DFT results

- Li5ReO6 (space group C2/m), Ni substituting for Li (site 1 of 3), 1 in 20: HSE12s computed widest DOS gap near the Fermi level E_F 2.305 eV, computed E_LUMO − E_HOMO 0.153 eV, total magnetic moment per cell 1 Bohr magnetons, largest on-site spin moment 1.769 Bohr magnetons
- In4AlN5 (space group No. 8), neutral N vacancy defect (site 4 of 5), 30-atom cell: GGA-PBEsol computed widest DOS gap near the Fermi level E_F 1.259 eV, computed E_LUMO − E_HOMO 0.000 eV
- As2OS2 (space group No. 1), neutral As vacancy defect (site 4 of 4), 30-atom cell: HSE06+D3(BJ) computed widest DOS gap near the Fermi level E_F 1.345 eV, computed E_LUMO − E_HOMO 0.798 eV, total magnetic moment per cell 1 Bohr magnetons, largest on-site spin moment 0.143 Bohr magnetons
- LiNbO3-type ZnGeO3 (space group R3c), As substituting for Ge, 1 in 8: B3LYP computed widest DOS gap near the Fermi level E_F 1.431 eV, computed E_LUMO − E_HOMO 0.860 eV, total magnetic moment per cell 1 Bohr magnetons, largest on-site spin moment 0.196 Bohr magnetons